Simulation summary

With r2SCAN, we obtain for Ru substituting for Nb in KNbO3 (Amm2) (1 in 8) a calculated largest spacing between adjacent energy levels near the Fermi level of 1.309 eV and a calculated occupied-unoccupied gap of 1.309 eV.
Calculations on the neutral v_{As} defect in orthorhombic Na3AlAs2 (Ibam, no. 72) (48-site supercell) with r²SCAN+D3(BJ)-ATM yield a calculated largest spacing between adjacent energy levels near the Fermi level of 0.606 eV and a calculated occupied-unoccupied gap of 0.509 eV.